Computed values

With HSE06 hybrid DFT, we obtain for vanadium incorporated on the zirconium sublattice in monoclinic zirconium dioxide (charge +2, spin 1/2, about C1 symmetry, nucleus: Zr with 7 O at 2.03 to 2.23 Å, 2.22 Å from the atom with the most spin) (remark: not checked against measurements; a lower, rearranged state exists) a quadrupolar coupling constant of ⁹¹Zr of -35.2 MHz and a nuclear quadrupole coupling asymmetry η of 0.11.